Computed values

La5Pt2Ge5 [C2/m] by r2SCAN → volume-specific absorption cross-section σ_abs/V of a small sphere in H₂O (400–700 nm) 15 μm²/μm³, volume-specific absorption cross-section σ_abs/V of a small sphere in H₂O (700–1350 nm) 5.8 μm²/μm³